{"compound": "rhombohedral PtMgSr3O6", "space_group": "R-3c", "system": "Li-on-Mg substitution", "method": "HSE06 hybrid DFT", "remark": "further charges may be stable", "transition level above valence band (0/-1) [eV]": 0.64, "transition level below conduction band (0/-1) [eV]": 3.85}
{"compound": "monoclinic Ti2PbO6", "space_group": "C2/m", "system": "interstitial Ti", "method": "r2SCAN with HSE06 band edges", "remark": "further charges may be stable", "transition level above valence band (+4/+3) [eV]": 2.07, "transition level below conduction band (+4/+3) [eV]": 0.15, "transition level above valence band (+3/+2) [eV]": 2.14, "transition level below conduction band (+3/+2) [eV]": 0.09, "transition level above valence band (+2/+1) [eV]": 2.19, "transition level below conduction band (+2/+1) [eV]": 0.04}
{"compound": "orthorhombic Mo3Y2O12", "space_group": "Pba2", "system": "Co-on-Mo substitution, on the 4c site with fractional coordinates (0.2, 0.51, 0.09)", "method": "r2SCAN with HSE06 band edges", "remark": "further charges may be stable", "transition level above valence band (+1/0) [eV]": 1.33, "transition level below conduction band (+1/0) [eV]": 3.70, "transition level above valence band (0/-1) [eV]": 2.11, "transition level below conduction band (0/-1) [eV]": 2.93, "transition level above valence band (-1/-2) [eV]": 3.07, "transition level below conduction band (-1/-2) [eV]": 1.96}
{"compound": "rhombohedral MgCN2", "space_group": "R-3m", "system": "vacancy on the N sublattice", "method": "HSE06 hybrid DFT", "transition level above valence band (+1/0) [eV]": 4.06, "transition level below conduction band (+1/0) [eV]": 1.02}
{"compound": "monoclinic TaGaSrO5", "space_group": "C2/c", "system": "interstitial H", "method": "HSE06 hybrid DFT", "transition level above valence band (+1/-1) [eV]": 4.37, "transition level below conduction band (+1/-1) [eV]": 0.86}
{"compound": "monoclinic HfO2", "system": "Sc-on-Hf substitution paired with a vacancy on the O sublattice", "method": "HSE06 hybrid DFT", "remark": "at or just beyond a band edge in HSE06", "transition level above valence band (-2/-3) [eV]": 5.82, "transition level below conduction band (-2/-3) [eV]": -0.13}
{"compound": "Mg3TeSe2", "space_group": "Cc", "system": "Te vacancy", "method": "HSE06 hybrid DFT", "transition level above valence band (+2/0) [eV]": 1.82, "transition level below conduction band (+2/0) [eV]": 1.42, "transition level above valence band (0/-1) [eV]": 3.14, "transition level below conduction band (0/-1) [eV]": 0.11}
{"compound": "delafossite AlCuO2", "space_group": "R-3m", "system": "interstitial Al", "method": "HSE06 hybrid DFT", "remark": "further charges may be stable", "transition level above valence band (+3/+2) [eV]": 0.49, "transition level below conduction band (+3/+2) [eV]": 3.00, "transition level above valence band (+2/+1) [eV]": 1.54, "transition level below conduction band (+2/+1) [eV]": 1.95}
{"compound": "monoclinic NbCoO4", "space_group": "C2/m", "system": "interstitial O", "method": "r2SCAN with HSE06 band edges", "remark": "further charges may be stable", "transition level above valence band (0/-2) [eV]": 2.30, "transition level below conduction band (0/-2) [eV]": 1.07}
{"compound": "orthorhombic Mg3Rb4H10", "space_group": "Cmce", "system": "interstitial Cu", "method": "HSE06 hybrid DFT", "remark": "further charges may be stable", "transition level above valence band (+3/+1) [eV]": 0.58, "transition level below conduction band (+3/+1) [eV]": 3.88, "transition level above valence band (+1/0) [eV]": 3.48, "transition level below conduction band (+1/0) [eV]": 0.99, "transition level above valence band (0/-1) [eV]": 3.60, "transition level below conduction band (0/-1) [eV]": 0.86}
{"compound": "orthorhombic GaNdBaO4", "space_group": "P212121", "system": "Zr-on-Nd substitution", "method": "r2SCAN with HSE06 band edges", "remark": "4f levels left out", "transition level above valence band (+1/-1) [eV]": 4.06, "transition level below conduction band (+1/-1) [eV]": 1.41}
{"compound": "tetragonal SnZn2Se4", "space_group": "I-4", "system": "interstitial H", "method": "HSE06 hybrid DFT", "remark": "further charges may be stable", "transition level above valence band (+1/-1) [eV]": 1.68, "transition level below conduction band (+1/-1) [eV]": 0.09}
{"compound": "21R-SiC", "space_group": "R3m", "system": "P on C's site, site 3a at 0 0 0.13", "lab value": "SiC (6H, P63mc): defect level below the conduction band 0.135 eV (for P, donor)", "method": "HSE06 hybrid DFT", "transition level above valence band (+1/0) [eV]": 2.67, "transition level below conduction band (+1/0) [eV]": 0.07}
{"compound": "InGa2N3", "space_group": "Cmc21", "system": "C on N's site, site 4a at 0 0.19 0.59", "method": "HSE06 hybrid DFT", "remark": "further charges may be stable", "transition level above valence band (0/-1) [eV]": 0.87, "transition level below conduction band (0/-1) [eV]": 1.29}
{"compound": "monoclinic Se2S", "space_group": "C2", "system": "vacancy on the S sublattice", "method": "r2SCAN+rVV10 with HSE06 band edges", "remark": "From another starting structure this defect rearranged the whole cell, so a lower form exists, its energies are upper limits, and its levels may be wrong", "transition level above valence band (+1/0) [eV]": 0.19, "transition level below conduction band (+1/0) [eV]": 1.85, "transition level above valence band (0/-1) [eV]": 0.88, "transition level below conduction band (0/-1) [eV]": 1.17, "transition level above valence band (-1/-2) [eV]": 1.43, "transition level below conduction band (-1/-2) [eV]": 0.62}
{"compound": "triclinic SrSb2F12", "space_group": "P-1", "system": "Cr-on-Sb substitution", "method": "DD-RSH-CAM", "transition level above valence band (-2/-3) [eV]": 11.49, "transition level below conduction band (-2/-3) [eV]": 0.05}